Calculated properties

LAK on r2SCAN geometries gives a Ga atom (bonded to 4 O at 1.81 to 1.92 Å) in amorphous Ga-Zn oxide (Ga:Zn = 5:1) (defect-free, quenched sample 6) (remark: such values missed their lab check; a learned potential made the glass) a quadrupole interaction constant C_Q of the ⁷¹Ga nucleus of -20.9 MHz.
r2SCAN ΔSCF on HSE06 geometries predicts that a Hf atom (bonded to 6 O at 2.03 to 2.24 Å and 1 Si at 3.08 Å; 2.1 Å from the defect's centre; 1.0 Å into the monoclinic HfO2 from the interface) at an O vacancy (charge 0; 0.6 Å into the amorphous SiO2 from the interface) in a stack of monoclinic-phase (001) HfO2 on top of a-SiO2 (remark: atoms' shifts narrowly missed their lab check; one small model of the interface; the frozen core made Hf's shifts 21% too large in test molecules) has a Hf 4f BE shift vs. the same atom without the defect of -0.05 eV.
ωB97X-D3(BJ) gives the reactant complex of the gas-phase protolysis Rh(hfac)(CO)2 + (CH3)2NNH2 → Rh(CH3N(CH3)NH)(CO)2 + Hhfac (singlet; Hhfac: hexafluoroacetylacetone (enol), hfac: hexafluoroacetylacetonate) a H–O distance (bond formed in the reaction) of 2.11 angstrom and a MBO of the H–O bond that forms in the reaction of 0.00.
DFT (LDA) gives rutile TiO2 with 1 Ti replaced by Sc and 1 by Sb in a supercell of 16 formula units (lowest arrangement found, stress-free, space group Fmmm, the ideal rutile cell's axes a ≤ b, single domain at 0 K and fixed strain) (remark: the same calculation in r2SCAN+rVV10 missed its lab check; a very soft mode makes the permittivity uncertain along one axis; functionals disagree over twofold along one direction; functionals disagree on whether it's polar; undoped rutile TiO2 comes out much too soft) an average static permittivity ⟨ε_s⟩ of 1200, a static relative permittivity along the a axis of 405, a static dielectric tensor component ε_bb of 405 and a static k value in the c direction of 2790.
rev-vdW-DF2//r2SCAN+rVV10 predicts that the etch step (*N)(*O)2SiF + HF(g) + HF(g) → (*N)(*O)SiF2 + *OH + HF(g) (HF breaking the Si-O back bond, with a second HF as the proton's relay) on a-Si2N2O slab carrying 1.7 NH2, 3.4 OH and 3.4 NH per nm² of surface (initial d(Si–F) = 1.59 Å, d(Si–O) = 1.62 and 1.62 Å, d(Si–N) = 1.70 Å at the reacting Si, cleaved bond 1.62 Å, cell area 1.18 nm²) (remark: not checked against measurements; its edge-sharing tetrahedra may be unusually reactive; one patch of a glass that a learned potential made; one site of one small amorphous model; the surface is metastable, as it has a lower form) has an E(separated products) − E(separated reactants) of -0.37 eV, an energy of reaction from infinitely separated reactants to surface-bound products prior to desorption of -0.98 eV and an energy required to desorb the volatile reaction product of 0.61 eV.
hybrid DFT (HSE06) gives the point defect Pb_Al in ordered In0.25Al0.75As (P-43m, #215) (ordered compound, μ_i set to the pure elements) (remark: not checked against measurements) a formation energy (E_F = E_g/2) of 2.02 eV, a favored charge state for the Fermi level at the gap center of 1 e, a formation energy E_f of the defect with charge +1 for a Fermi level at the top of the valence band of 0.94 eV, a formation energy E_f of the defect with charge 0 for a Fermi level at the top of the valence band of 2.35 eV and a formation energy E_f of the defect with charge -1 for a Fermi level at the top of the valence band of 4.13 eV.
r2SCAN ΔSCF on r2SCAN+rVV10 geometries gives a surface F atom (bonded to Hf, and to Al of the adsorbate; 0.4 Å below the adsorbate-free surface's top heavy atom) beside reacted AlHMe2 (split into CH3Al (on F) and CH4 (with no bond to the surface)) on fluorinated monoclinic HfO2(-111) surface (18.3 F/nm²) (adsorption density 0.76 nm⁻²) (remark: its lab check passed, but had no case like this; the surface is metastable, as it has a lower form; other products may be lower; less sure, as electrons probably drifted into a level that the hole pulls down) an E_B(F 1s) (adsorbate-free surface E_vac = 0, calibrated to one experimental line) of 693.30 eV.
a collision-limit estimate on ωB97M-V//PBE0-D3(BJ) gives the gas-phase reaction LaCp2(NCO) → LaCp2 + NCO (remark: not checked against measurements) a common logarithm of an upper bound on the high-pressure-limit rate constant in s⁻¹ at 200 °C of -39.0, a common logarithm of an upper bound on the high-pressure-limit rate constant in s⁻¹ at 300 °C of -28.9 and a common logarithm of an upper bound on the high-pressure-limit rate constant in s⁻¹ at 400 °C of -21.9.